| Compound | Symmetry | Case | Functional | Remark | Result | experiment |
|---|---|---|---|---|---|---|
| Pd5Zn2Si | Pbam | - | HSE12s | - | density of states within about 0.4 eV of the Fermi energy 0.217 states/eV per atom | - |
| K2PdS2 | Immm | (100)-oriented surface, 9.0 Å thin film | optB88-vdW | - | computed energy band gap 0.00 eV | - |
| Zr4Pt4SnGeSi2 | Pm | - | MACE-MPA-0 (machine-learned potential) | - | bulk modulus 164 GPa | - |
| LaPt4Zn | Cmmm | Cu at the Zn position, site fraction 1/6 | vdW-DF-cx | - | density of states within about 0.4 eV of the Fermi energy 0.451 states/eV per atom | - |
| InGa3P2Sb2 | C2 | - | PET-OMAD-S (machine-learned potential) | - | bulk modulus 59 GPa | - |
| MgY4Ga3 | P4/mmm | Cd at the Mg position, site fraction 1/4 | r2SCAN+SOC | doubtful: it includes the strain energy of another functional's geometry | ΔE_sub -0.59 eV | - |
| aluminum selenide (Al2Se3) | I4_1md | neutral Se vacancy defect (2-fold site), 30-atom supercell | revTPSS | - | computed widest gap in the density of states around EF 1.212 eV; computed E_gap (HOMO-LUMO) 1.212 eV | undoped Al2Se3 (α): band gap 3.1 eV |
| Ti2Nb2MoNi | P4mm | - | r2SCAN | - | density of states within about 0.4 eV of the Fermi energy 1.026 states/eV per atom; energy relative to the composition-weighted average of Ti4MoNi and Nb4MoNi in their P4/mmm forms -22.94 meV atom⁻¹ | - |
| Sc5Pd4Au | P4/mmm | neutral Sc vacancy defect (site 2 of 3), 40-atom supercell, referenced to the pure elements | r2SCAN | doubtful | energy of formation 2.44 eV | - |
| Y2RhPt5 | Pbam | neutral Pt vacancy defect (site 2 of 3), 32-atom supercell | r2SCAN | - | density of states within about 0.4 eV of the Fermi energy 0.732 states/eV per atom | - |
| Ta3W2Mo | - | slab model of the (100) surface, around 8 Å in thickness, indices relative to the ordered structure's axes, outermost W exchanged for Co | PBEsol | - | average nearest-neighbour interatomic distance 2.574 angstrom; height difference Δz between the highest and lowest atoms 7.033 angstrom; nearest-neighbor distance between a substituted site and the rest of the film 2.297 angstrom | - |
| Pd4Cu3InSn | Cm | - | PET-MAD-S 1.6 (machine-learned potential) | - | G_Hill 32.14 GPa; polycrystalline Young's modulus (Hill) 88.88 GPa; maximum phonon frequency at Γ (simulation cell) 196.2 cm-1; energy relative to the composition-weighted average of Pd4Cu3Sn2 and Pd4Cu3In2 in their C2/m forms -1.380 meV atom⁻¹; Poisson's ratio (Hill) 0.383; longitudinal sound speed in the polycrystalline material 4.016 km s⁻¹ | - |
| Zr2PdAl3 | P6_3/mmc | (10-10)-oriented surface, 13.9 Å thin film | PBEsol | - | computed energy band gap 0.00 eV | - |
| Hf2WSi2 | P4/mbm | (100)-oriented surface, 6.6 Å thin film | r2SCAN | - | density of states within about 0.2 eV of the Fermi energy 0.850 states/eV per atom | - |
| Cs4Mg2Pb2As3P | Fmm2 | - | WC | doubtful: it includes the strain energy of another functional's geometry | energy relative to the composition-weighted average of Cs2MgPbP2 and Cs2MgPbAs2 in their P-4m2 forms 1.471 meV atom⁻¹ | - |
| TaNbC | P3m1 | (11-20)-oriented surface, 4.7 Å thin film | HSE06 | doubtful: it includes the strain energy of another functional's geometry | E_surf 3.53 J m⁻² | - |
| Ag8In3 | C2/m | (100)-oriented surface, 4.5 Å thin film | r2SCAN+D3(BJ)-ATM+SOC | doubtful: it includes the strain energy of another functional's geometry | E_surf 1.13 J m⁻² | - |
| scheelite-type ScVO4 | I41/a | (001) surface, 5.3 Å film | r2SCAN+D3(BJ) | - | CBM depth below vacuum 4.84 eV | - |
| MgZnGaAl2 | I4mm | Li substituting for Mg, 1 in 5 | HSE06 | - | ΔE_sub -0.27 eV | - |
| AuCu5Sn6 | R-3 | (11-20)-oriented surface, 7.2 Å thin film | HSE06 | - | computed energy band gap 0.00 eV | - |
| Ca5Zn4Ge | P4/mmm | (110)-oriented surface, 7.6 Å thin film | HSE06 | doubtful: it includes the strain energy of another functional's geometry | E_surf 0.70 J m⁻² | - |
| Ru4Ir5 | I4/mmm | (110)-oriented surface, 11.4 Å thin film | r2SCAN+SOC | - | E_surf 3.47 J m⁻² | - |
| TaMo2ReSe8 | Pmm2 | Nb at the Mo position (site 2 of 2), site fraction 1/4 | HSE06 | - | total magnetization of the cell 1.131 Bohr magnetons; maximum spin magnetic moment on a single atom 0.239 Bohr magnetons | - |
| CrRu2 | Pnma | (100)-oriented surface, 10.3 Å thin film | rev-vdW-DF2 | - | electron work function 4.72 eV | - |